First-principles data

ordered SrZr₀.₇₅Ti₀.₂₅O₃ [I4mm], (101) face by r2SCAN+rVV10 -> surface energy 1.50 J/m²
NaCu₃Sb₂ [C2/m], (001) face by r²SCAN -> surface energy 0.30 J/m²
Zr₂Ni₆Cu [C2/m], (11-2) face, spin polarization neglected by r²SCAN -> surface energy 2.42 J/m²
NaLuCl₄ [Pbcn], (100) face by r²SCAN -> surface energy 0.14 J/m²
Ti₃InB [Pm-3m], (310) face by r²SCAN -> surface energy 2.30 J/m²
Li₂ZnGeTe₄ [I-4], (114) face by r2SCAN+rVV10 -> surface energy 0.49 J/m²
indium antimonide (InSb), (311) face by r2SCAN+rVV10 -> surface energy 0.64 J/m²
Y₂CoGe₄ [Amm2], (100) face, spin polarization neglected by r²SCAN -> surface energy 1.18 J/m²